First-principles data

| Compound | Space group | Case | Theory | Remark | Result |
|---|---|---|---|---|---|
| reaction N2H4* → 2 NH2* on Rh(111) precovered with 1.3 hfac per nm² | - | 1.57 nm² cell, hfac: hexafluoroacetylacetonate | RPBE//rev-vdW-DF2 | not checked against measurements | reaction energy at infinite separation of the adsorbed species -0.96 eV |
| Ta adatom defect in free-standing monolayer WS2 (2H phase) | - | - | hybrid DFT (HSE06) | the same atoms are lower as another defect; such sites, shapes and spins missed their lab check | total spin moment, charge state +2 3 μ_B; Ta–S bond length to the nearest neighbor (q = +2) 2.42 Å; h_Ta above the outer atomic plane (q = +2) 1.56 Å; Ta Bader charge, charge state +2 1.34 e; total spin moment, charge state +1 0.0 μ_B; Ta–S bond length to the nearest neighbor (q = +1) 2.30 Å |
| a-InGaO (In:Ga = 1:2) | - | In atom (neighbours O at 2.06, 2.13, 2.17, 2.22 and 2.24 Å; H at 2.27 Å; nearest metal Ga at 3.18 Å; 2.27 Å from the defect) at an O vacancy holding one H (charge 0; as H on metal; the missing O was bonded to 3 Ga; nearest metals Ga at 1.6 Å, Ga at 1.9 Å, Ga at 2.3 Å, In at 3.3 Å and In at 3.7 Å) | DFT (r2SCAN) | a learned potential made the glass; it may ionize in a larger cell; this form is never the stable one in HSE06 | s-orbital spin population in the atom's PAW sphere 0.007 electrons; p component of the local spin magnetization in the PAW sphere 0.008 electrons; nd↑ − nd↓ in the atom's PAW sphere 0.004 electrons |
| the aqueous oxidation of the Si-C bond of Si(OH)2F-CH2SiH3 (a cluster model of SiC or SiCO) by H2O2 with F⁻ | - | 3 further explicit waters, etchant at 1 mol/L, its parts already together, multistep oxidation | PBE0-D3(BJ)/SMD//B3LYP-D4 | this method missed its lab check | Gibbs free energy of activation ΔG‡ at 25 °C for the greatest climb from the reactants or any previously reached minimum 125.7 kJ/mol; log10 k (Eyring, per bond, k in s⁻¹, 25 °C, 1 M preassociated etchant) -9.2 |
| second intermediate (IM2) in Si-N bond cleavage by HF(aq) in silicon nitride modeled as the cluster SiF3-NHSiF3 | - | 3 further explicit waters, etchant at 1 mol/L, associative path; at this point: adduct | ωB97M-V/SMD//B3LYP-D4 | - | WBI of the Si–N bond to the leaving group 0.61; partial charge on the central Si from IAO population analysis 1.97 e; partial charge on the leaving nitrogen from intrinsic atomic orbital analysis -1.23 e; new-bond Si–O Wiberg index 0.33 |
| Te-doped BP (F-43m, 6.7×10²⁰ cm⁻³, 1.56% of P sites substituted) | - | periodic array of neutral dopants, at the undoped r2SCAN lattice, no spin-orbit coupling | DFT (r2SCAN) | not checked against measurements | ΔE_VBM (doped minus undoped, host cores aligned) -0.025 eV; fraction of spectral weight preserved at the valence band edge 99 %; Te character at the top of the valence band 1.0 %; EC(doped) − EC(undoped) with the host cores aligned -0.059 eV; remaining spectral weight at the bottom of the conduction band 98 %; atom-projected weight of Te at the conduction band edge EC 3.3 % |
| wurtzite aluminium nitride | - | Y-for-Al substitution paired with a Be-for-Al substitution, charge 0, spin 1/2, about C1 symmetry, nucleus: Be with 4 N at 1.79 to 1.83 Å, part of the defect, 1.83 Å from the atom with the most spin | hybrid DFT (HSE06) | - | integrated p spin density inside the atomic PAW sphere -0.003 electrons |
| the reaction Si2H6* → SiH3SiH2* + H* on Ru/Si-terminated CsCl-type RuSi(110) precovered with 13.4 O per nm² | - | 0.97 nm² cell | harmonic transition-state theory on RPBE//rev-vdW-DF2 | the surface itself rearranges; it may split as it lands; the layer has a lower arrangement that the search missed; the saddle has no imaginary mode on a rigid slab; may include a further rebuilding of the surface; DFT didn't follow the whole path; the reactant is unbound in this method, so this means little | decadic logarithm of the forward rate coefficient in s⁻¹ at 200 °C 4.6; decadic logarithm of the forward rate coefficient in s⁻¹ at 300 °C 5.6; decadic logarithm of the forward rate coefficient in s⁻¹ at 400 °C 6.4 |
| HBr-dosed clean amorphous HfO2, 7.5 HBr/nm² | - | recoil ejection of Br from the surface, kick along the outward normal to the Br atom, which has no covalent bonds to the surface and lies 2.23 Å below the highest atom, 1.19 nm² cell at 0 K, one trajectory after a recoil of 5.44 eV | r2SCAN molecular dynamics | a learned potential made the glass | sphere-integrated magnetic moment on the Br after 14.8 fs 0.00 μ_B; sphere-integrated magnetic moment on the Br after 29.8 fs 0.00 μ_B; sphere-integrated magnetic moment on the Br after 44.8 fs 0.00 μ_B; sphere-integrated magnetic moment on the Br after 61.3 fs 0.00 μ_B; sphere-integrated magnetic moment on the Br after 79.3 fs 0.00 μ_B; sphere-integrated magnetic moment on the Br after 98.8 fs 0.00 μ_B |
| hafnium zirconate (HfZrO4) | P2_1 | Pd at an interstitial site, an ordered alloy | DFT (r2SCAN) | - | palladium Bader net charge at a total defect charge of +4 1.36 e; palladium Bader net charge at a total defect charge of +3 1.05 e; palladium Bader net charge at a total defect charge of +2 0.77 e; palladium Bader net charge at a total defect charge of +1 0.46 e; palladium Bader net charge at a total defect charge of 0 0.10 e; palladium Bader net charge at a total defect charge of -2 -0.75 e |
| Y atom inserted into amorphous TaC | - | relaxed from the largest voids, mean over sites | DFT (r2SCAN) | a learned potential made the glass | q_Bader(Y) at the energy minimum 1.64 e; atomic volume of Y at its relaxed site from Bader analysis 13.1 Å³; m_Y at the local minimum 0 μ_B; dNN of Y at its relaxed site 2.34 Å |
| zinc-blende GaAs | F-43m | Mg on Ga's site next to a vacancy of As, charge +1, spin 1/2, about C3v symmetry, nucleus: As with 4 Ga at 2.45 to 2.46 Å, 6.03 Å from the atom with the most spin, mean of 6 alike | r2SCAN on HSE06 geometries | this charge is never the stable one; not fully relaxed; the isotropic part lacks core polarization; in a test radical the isotropic part was over 25% off the all-electron value | A_iso(⁷⁵As) 15.4 MHz; b(⁷⁵As) (anisotropic hf term, A∥ = a + 2b) 1.44 MHz |
| Al(C2H5)Cl* → Al(C2H5)* + Cl* on η2-CuAl(001) (Al/Cu-terminated, axis convention b < c < a) | - | - | rev-vdW-DF2 | this method missed its lab check | intrinsic activation energy of the surface step, from the adsorbed reactant 0.52 eV |
| a-In–Ga–Zn–O with cation ratio In:Ga:Zn = 1:4:1 | - | Zn atom (neighbours O at 1.95, 1.97, 2.03 and 2.07 Å; nearest metal Zn at 2.93 Å; 5.41 Å from the defect) at an O vacancy holding one H (charge 0; as H on metal; the missing O was bonded to 1 In and 2 Ga; nearest metals Ga at 1.7 Å, In at 2.2 Å, Ga at 2.9 Å, Ga at 3.2 Å and Ga at 3.6 Å) | HSE06 on r2SCAN geometries | a learned potential made the glass; it may ionize in a larger cell; this form is never the stable one in HSE06 | s-orbital spin population in the atom's PAW sphere 0.007 electrons; p component of the local spin magnetization in the PAW sphere 0.006 electrons; nd↑ − nd↓ in the atom's PAW sphere 0.006 electrons |
| OH-terminated amorphous SiO2 (4.1 OH nm⁻²) | - | reaction O-H* + O-SnMe(NMe2)2* → (O)2SnMe(NMe2)* + HNMe2 (later ligand exchange; following O-H* + SnMe(NMe2)3 → O-SnMe(NMe2)2* + HNMe2; the grafted Sn is bonded to one O of the surface), 1.45 nm² cell | RPBE//r2SCAN+rVV10 | not checked against measurements; one patch of a glass that a learned potential made | reaction energy to the separated products -0.12 eV; reaction energy at the most stable site found, to the separated products -0.21 eV; reaction energy with the products still adsorbed -0.36 eV; desorption energy E_des of the gaseous product 0.23 eV |
| layer of atomic O on the Si-terminated C49-TiSi2(021) surface | - | axes a < c < b, 9.8 O atoms/nm² | RPBE on rescaled rev-vdW-DF2 geometries | the same calculation in rev-vdW-DF2 missed its lab check on pure metals; the real surface would probably be partly covered by its own adatoms; the layer reconstructs the surface, and other reconstructions may be lower | layer adsorption energy per O atom, referenced to H2O(g) minus H2(g), exothermic negative -0.93 eV |